HSE06 + SOC gives the In<sub>0.125</sub>Al<sub>0.6875</sub>Ga<sub>0.1875</sub>N/GaN heterojunction on a (10−10) ZnO substrate (remark: the electron barrier from the first layer into the second missed its lab check) a calculated band gap of the first layer of 3.706 eV.

DFT (r2SCAN) gives Y3MgCuAu2In2 in Amm2 a V<sub>zz</sub>(Au) of 20.4 ×10²¹ V/m², a (V<sub>xx</sub> − V<sub>yy</sub>)/V<sub>zz</sub> at the Au site of 0.53, an absolute value of the nuclear quadrupole coupling constant of gold of 269 MHz and a highest Au NQR frequency of 141 MHz.

r2SCAN with HSE06 band edges predicts that W<sub>Y</sub> in Y<sub>6</sub>WO<sub>12</sub> in No. 148 has a charge-state transition level (+2/+3) referenced to the VBM of 3.37 eV, a charge-state transition level (+2/+3) under the CBM of 1.16 eV, a charge-state transition level (+1/+2) referenced to the VBM of 3.48 eV, a charge-state transition level (+1/+2) under the CBM of 1.05 eV, a charge-state transition level (0/+1) referenced to the VBM of 3.92 eV and a charge-state transition level (0/+1) under the CBM of 0.61 eV.

r2SCAN+rVV10 predicts that Ba<sub>6</sub>PdP<sub>2</sub> in No. 12 has a V<sub>zz</sub>(P) of 0.84 ×10²¹ V/m² and a (V<sub>xx</sub> − V<sub>yy</sub>)/V<sub>zz</sub> at the P site of 0.08.